{"compound": "cubic DyGa3", "space_group": "Pm-3m, #221", "system": "point defect H_i", "method": "r²SCAN", "remark": "4f moments left out", "H binding energy (one added atom) [eV]": -0.59, "effective volume of one added hydrogen atom [Å3]": 5.2, "change in total cell magnetisation on addition of one hydrogen atom [μB]": 0.00}
{"compound": "tetragonal B4DyNi", "space_group": "I4/mmm, #139", "system": "point defect H_i", "method": "r²SCAN", "remark": "4f moments left out", "H binding energy (one added atom) [eV]": 0.19, "effective volume of one added hydrogen atom [Å3]": 2.1, "change in total cell magnetisation on addition of one hydrogen atom [μB]": 0.00}
{"compound": "cubic Laves phase Al2La", "space_group": "Fd-3m, #227", "system": "point defect H_i", "method": "r²SCAN", "H binding energy (one added atom) [eV]": -0.14, "effective volume of one added hydrogen atom [Å3]": 3.7, "change in total cell magnetisation on addition of one hydrogen atom [μB]": 0.00}
{"compound": "YNiB4", "space_group": "Cmmm", "system": "interstitial H", "method": "r²SCAN", "H binding energy (one added atom) [eV]": -0.98, "effective volume of one added hydrogen atom [Å3]": 2.6, "change in total cell magnetisation on addition of one hydrogen atom [μB]": 0.00}